[DFT (LDA)] MgCdTe2 (I-42d): V/N = 32.4 Å³/atom
[DFT-HSE06] Ti5Si (R32): V/N = 16.1 Å³/atom
[WC] AlSiP (P3m1), uniaxial [0001] strain of -3%: V/N = 20.4 Å³/atom
[DFT-r2SCAN] IrRh3P4S4 (R3): V/N = 15.2 Å³/atom